rubidium indium telluride (RbInTe) (space group Pnma, no. 62), (1 0 1) surface by r2SCAN+rVV10 => semilocal ionisation energy 3.13 eV, semilocal electron affinity 2.12 eV
silver mercury aluminum telluride (AgHg2AlTe4) (space group I-42m, no. 121), (1 1 0) surface, against: water by r2SCAN+rVV10 => semilocal ionisation energy 5.27 eV, semilocal electron affinity 4.73 eV
K2Sr(SeO4)2 (space group R-3m, no. 166), (0001) surface, against: water by r2SCAN+rVV10 (remark: the crystal distorts in a learned potential) => semilocal ionisation energy 5.63 eV, semilocal electron affinity 0.88 eV
ordered Mg0.5Hg0.5F2 (space group Cmc21, no. 36), (0 1 0) surface by r2SCAN+rVV10 => semilocal ionisation energy 8.32 eV, semilocal electron affinity 5.81 eV
NiSb2O6 (space group P42/mnm), (110) surface by r2SCAN+U+rVV10 => semilocal ionisation energy 8.39 eV, semilocal electron affinity 6.42 eV
CdGaSbS (space group Pca21, no. 29), (0 1 0) surface, against: water by r2SCAN+rVV10 => semilocal ionisation energy 4.97 eV, semilocal electron affinity 3.81 eV
pyrochlore Y2Ti2O7 (space group Fd-3m, no. 227), (1 1 0) surface, atoms: as cut by r2SCAN+rVV10 => semilocal ionisation energy 5.81 eV, semilocal electron affinity 2.51 eV
boron subarsenide (B6As), (10-11) surface, atoms: as cut by r2SCAN+rVV10 => semilocal ionisation energy 7.26 eV, semilocal electron affinity 4.41 eV
FeGa2F9 (space group P-3c1), (01-12) surface by r2SCAN+rVV10 (remark: edges about 0.4 eV higher on a face of like energy) => semilocal ionisation energy 10.63 eV, semilocal electron affinity 7.66 eV
Y2GeO5 (space group C2/c, no. 15), (2 0 -1) surface, against: InP by r2SCAN meta-GGA => semilocal ionisation energy 6.86 eV, semilocal electron affinity 2.16 eV
CaPb2O2Br2 (space group Pnma, no. 62), (1 0 1) surface by r2SCAN+rVV10 => semilocal ionisation energy 6.69 eV, semilocal electron affinity 3.49 eV
magnesium mercury telluride (Mg2HgTe3) (space group Imm2, no. 44), (1 0 0) surface by r2SCAN+rVV10 => semilocal ionisation energy 5.82 eV, semilocal electron affinity 4.13 eV
SrZrO3 (space group Cmcm), (001) surface, atoms: as cut by r2SCAN+rVV10 (remark: from the mean of two faces 2.2 eV apart) => semilocal ionisation energy 4.80 eV, semilocal electron affinity 0.70 eV
brownmillerite Sr2In2O5 (space group Ima2), (211) surface by r2SCAN+rVV10 (remark: from the mean of two unlike faces) => semilocal ionisation energy 4.47 eV, semilocal electron affinity 3.05 eV
chalcopyrite CuInTe2, (1 1 0) surface, atoms: as cut, against: water by r2SCAN+rVV10 => semilocal ionisation energy 4.71 eV, semilocal electron affinity 4.25 eV
NaPb2IO6 (space group P21/c, no. 14), (1 0 -1) surface by r2SCAN+rVV10 => semilocal ionisation energy 6.03 eV, semilocal electron affinity 2.50 eV
barium strontium oxide (Ba3Sr4O7) (space group Immm, no. 71), (1 0 7) surface, atoms: as cut by r2SCAN+rVV10 => semilocal ionisation energy 3.86 eV, semilocal electron affinity 1.06 eV
anti-K2NiF4-type Ba4Bi2O, (0 0 1) surface by r2SCAN+rVV10 (remark: the crystal distorts in a learned potential) => semilocal ionisation energy 3.57 eV, semilocal electron affinity 2.72 eV
tetragonal Sr2CaWO6, (1 0 0) surface by r2SCAN+rVV10 (remark: about 0.5 eV less on a face of like energy; the crystal distorts in a learned potential) => semilocal ionisation energy 6.51 eV, semilocal electron affinity 3.01 eV
Ba3SrNb2O9 (space group P63/m), (10-14) surface by r2SCAN meta-GGA => semilocal ionisation energy 5.61 eV, semilocal electron affinity 1.48 eV
ordered InSb0.5P0.5 (space group P-4m2, no. 115), (1 1 2) surface by r2SCAN+rVV10 => semilocal ionisation energy 4.78 eV, semilocal electron affinity 4.55 eV
magnesium beryllium selenide (MgBeSe2) (space group I-42d, no. 122), (1 1 0) surface, against: ZnSe by r2SCAN+rVV10 => semilocal ionisation energy 6.22 eV, semilocal electron affinity 3.05 eV
Zn2GaO2N (space group Cmc21, no. 36), (0 1 0) surface, against: water by r2SCAN+rVV10 => semilocal ionisation energy 6.09 eV, semilocal electron affinity 4.69 eV
CdGa4P4S (space group R3m, no. 160), (11-20) surface by r2SCAN+D3 => semilocal ionisation energy 5.53 eV, semilocal electron affinity 3.61 eV